DFT results

With r²SCAN, we obtain for Nb14WGa in P4/mmm, #123 a formation energy of 0.0 eV per atom. Calculations on Rb2Bi2Ga2O7 in P-3m1, #164 with HSE06 yield a calculated band gap of 4.5 eV.